{"formula": "MgCuAu8", "sg": "P4/m", "xc": "DFT (r2SCAN)", "density [g/cm³]": 16.32, "ΔE vs. competing phases [meV atom⁻¹]": 8, "atomization energy per atom [eV/atom]": 3.47, "N(EF) [per eV per atom]": 0.27}